Simulation summary

| crystal | space group | theory | mean Bader charge (C) [e] | mean Bader charge (H) [e] | mean Bader charge (O) [e] | mean Bader charge (Br) [e] |
|---|---|---|---|---|---|---|
| C21H15BrO | P-1, No. 2 | r2SCAN+rVV10 | 0.01 | 0.07 | -1.14 | -0.10 |